Computed values

Formula & Case & Theory & Remark & Out-of-plane electric field in the film (negative if it opposes the polarization) [MV/cm] \\
\hline
short-circuited Mo(110)/Hf0.5Zr0.5O2(001)/Mo(110) capacitor with a polar Pca2_1 film & film of 8 cation layers, cation-ordered alloy, lattice-matched bcc Mo, sharp interfaces and one domain, cubic fluorite as the P = 0 reference, first metal plane of the top electrode made of Pt, P down, away from the top interface & r²SCAN+rVV10 & not checked against measurements; an electrode reconstructed & -4.1 \\